* Ca2Se4SrY (P2/m), neutral calcium antisite on the selenium site (next to 3 Ca, 2 Sr and 1 Y), 32-atom supercell: HSEsol D(E) averaged from about 0.4 eV below to about 0.4 eV above EF 0.345 states/eV per atom
* In5GaTe4Se2 (P3m1), neutral Se vacancy (next to 6 In), 36-atom cell: DFT (LDA) D(E) averaged from about 0.4 eV below to about 0.4 eV above EF 0.351 states/eV per atom